According to DFT (r2SCAN), orthorhombic RbUAuTe₃ (110) in Cmcm (d_slab = 4.2 Å) has an electron affinity of 3.6 eV.

According to hybrid DFT (HSE06), trigonal CsTlZn₂Sb₂ (112̄0) in P3̄m1 (d_slab = 6.8 Å) has an electron affinity of 2.8 eV.